{"formula": "Ag3Sn2Ge3P6", "sg": "I-43m", "xc": "HSE06 with spin–orbit coupling", "carrier concentration n = p in the undoped material at 300 K [cm^-3]": 4.7e+15, "carrier concentration n = p in the undoped material at 600 K [cm^-3]": 1.3e+18, "carrier concentration n = p in the undoped material at 900 K [cm^-3]": 1.1e+19}
{"formula": "Cu2MgTiSe4", "sg": "I-42m", "xc": "r2SCAN with spin–orbit coupling", "remark": "The undoped crystal's own electrons and holes change the coefficient by 10 μV/K or more up to 10¹⁸ per cm³ at 600 K and up to 10¹⁹ at 900 K, and the second set's often at heavier doping and lower temperature too. Those values hang on the gap, and on giving electrons and holes the same relaxation time. r2SCAN usually makes a gap too narrow. HSE06 gives these bands a gap of 1.71 eV", "carrier concentration n = p in the undoped material at 600 K [cm^-3]": 6.3e+16, "carrier concentration n = p in the undoped material at 900 K [cm^-3]": 2.4e+18}